Simulation summary

Formula & Case & Method & Remark & Energy of mixing from TiSSe and ZrSSe as such sheets [meV/atom] \\
\hline
ZrTi3S4Se4 & sheet & BLYP & doubtful: it includes the strain energy of another functional's geometry & 14.49 \\